DFT results

| crystal | space group | case | functional | remark | result |
|---|---|---|---|---|---|
| AuAgSn4 | C2/m | Ge substituting for Sn, 1 in 16 | GGA-PBEsol | - | density of states N(E) averaged over approximately E_F ± 0.4 eV 0.432 states/eV per atom |
| Y4Ir3Au | P4/mmm | - | DFT-LDA | - | density of states N(E) averaged over approximately E_F ± 0.4 eV 0.473 states/eV per atom |
| La5Cu2Bi | I4/mcm | Sn substituting for Bi, 1 in 4 | HSE06 hybrid DFT | - | density of states N(E) averaged over approximately E_F ± 0.4 eV 0.897 states/eV per atom |
| IrPtRaSe₆ | P312, trigonal | - | HSE06 hybrid DFT | - | density of states N(E) averaged over approximately E_F ± 0.4 eV 0.547 states/eV per atom |
| O₇WY₃ | C222₁, orthorhombic | - | WC | - | density of states N(E) averaged over approximately E_F ± 0.4 eV 0.273 states/eV per atom |
| Cu9GaAl2 | P4/mmm | Si substituting for Al, 1 in 8 | GGA-PBEsol | - | density of states N(E) averaged over approximately E_F ± 0.4 eV 0.289 states/eV per atom |
| AlCTi₂ | R3m, rhombohedral | vanadium dopant on a Ti site (site 1 of 2), 1 in 14 | r2SCAN+D3(BJ)-ATM | - | density of states N(E) averaged over approximately E_F ± 0.4 eV 0.407 states/eV per atom |
| Nb2Se3 | - | Sb substituting for Nb (site 1 of 2) in a sheet, 1 in 14 | HISS | doubtful: the average over energy may be far from the value at the Fermi level itself, and can even change the other way | density of states N(E) averaged over approximately E_F ± 0.4 eV 0.144 states/eV per atom |
| CrNi₄Zr | F4̄3m, cubic | - | HSEsol | not the ground state | density of states N(E) averaged over approximately E_F ± 0.4 eV 0.435 states/eV per atom; spin polarization near the Fermi level -9.82 %; largest single-site spin moment (m_max) 3.844 μ_B |
| Au₂InSb | Cm, monoclinic | - | HSE06 hybrid DFT | doubtful | density of states N(E) averaged over approximately E_F ± 0.4 eV 0.287 states/eV per atom |
| beta-MoB2 | R-3m | Pd substituting for Mo, 25% Pd | HSE06 hybrid DFT | - | density of states N(E) averaged over approximately E_F ± 0.4 eV 0.154 states/eV per atom |
| NiSi₄Ti₂Zr | Pm, monoclinic | W_Ti center (4-fold site), 25% W | MGGAC | - | density of states N(E) averaged over approximately E_F ± 0.4 eV 0.475 states/eV per atom |
| Se₁₀Sn₄Ta | P3̄m1, trigonal | As_Se center (site 2 of 5), 1 in 30 | HSE06+D3(BJ) | - | density of states N(E) averaged over approximately E_F ± 0.4 eV 0.189 states/eV per atom |
| Mo₂NiRu₃ | P6̄m2, hexagonal | W_Mo center, 25% W | HSE06 hybrid DFT | - | density of states N(E) averaged over approximately E_F ± 0.4 eV 0.643 states/eV per atom; spin polarization near the Fermi level -4.40 % |
| PdPt₁₄W | P4/mmm, tetragonal | Ag_Pt center (site 1 of 5), 1 in 28 | r2SCAN meta-GGA | - | density of states N(E) averaged over approximately E_F ± 0.4 eV 1.097 states/eV per atom |
| Co₄O₈Sr | R3̄m, rhombohedral | V_Co× center (site 1 of 2), 26-atom cell | r2SCAN meta-GGA | - | density of states N(E) averaged over approximately E_F ± 0.4 eV 0.466 states/eV per atom; spin polarization near the Fermi level -85.32 %; total spin magnetic moment of the cell 7 μ_B; largest single-site spin moment (m_max) 0.848 μ_B |